First-principles data

With r2SCAN0, of the electrons alone, at long wavelengths, we obtain for TiSn<sub>2</sub>O<sub>4</sub> (No. 135) a birefringence of 0.088 and a refractive index of 2.363. With r2SCAN, of the electrons alone, at long wavelengths, we obtain for CsSb<sub>2</sub>S<sub>4</sub> (No. 2) a birefringence of 0.506 and a refractive index of 2.633. With HSE06, of the electrons alone, at long wavelengths, we obtain for AgZnGaS<sub>3</sub> (No. 8) a birefringence of 0.039 and a refractive index of 2.362. Calculations on Zn3MnS4 (I-42m) with HSE06, on the structure from r2SCAN, of the electrons alone, at long wavelengths yield a birefringence of 0.000 and a refractive index of 2.259.